First-principles data

r2SCAN predicts that F interstitial at the Σ3 (111)[11̄0] symmetric tilt grain boundary in CsCl-type NiAl (most stable site, one solute atom per 0.57 nm²) has a distance between the fluorine solute and its closest nickel neighbor of 2.17 Å and a V_Voronoi of the F solute of 13.3 Å^3.